Calculated properties

DFT (r2SCAN) predicts that a Fe-for-Ir substitution in IrGaAl$_{4}$ (Fddd) (substituted fraction x = 1/4) has a substitution energy E$_{sub}$ of 2.95 eV.

DFT (PBEsol) gives Si substituting for Sb in NaBeSb (P63/mmc) (1 in 8) (remark: doubtful) a substitution energy E$_{sub}$ of 1.46 eV.

DFT (LDA) gives a Ge-for-P substitution (site 2 of 2) in B$_{2}$PSb (R3m) (substituted fraction x = 1/18) (remark: doubtful: it includes the strain energy of another functional's geometry) a substitution energy E$_{sub}$ of 0.72 eV.

DFT (r2SCAN) gives a Ni-for-Pd substitution (next to 2 Cr, 8 Pd and 2 Zn) in CrPd$_{6}$Zn (Pmmm) (substituted fraction x = 1/24) (remark: doubtful) a substitution energy E$_{sub}$ of 0.34 eV.

hybrid DFT (HSE06) gives Ga substituting for Co in Sr2CoGe2O7 (P-421m) (1 in 4) (remark: doubtful: it includes the strain energy of another functional's geometry) a substitution energy E$_{sub}$ of 1.29 eV.

DFT (r2SCAN) predicts that a W-for-Al substitution in Ti$_{3}$AlC (R$\bar{3}$m) (substituted fraction x = 1/7) has a substitution energy E$_{sub}$ of 1.69 eV.

DFT (PBEsol) predicts that a Pd-for-Pt substitution in Ir$_{3}$Pt (C2/m) (substituted fraction x = 1/9) has a substitution energy E$_{sub}$ of -0.02 eV.

optB88-vdW gives Al substituting for Sn (site 1 of 2) in HfSn2Pt2S10 (P3m1) (1 in 6) (remark: doubtful: it includes the strain energy of another functional's geometry) a substitution energy E$_{sub}$ of -1.64 eV.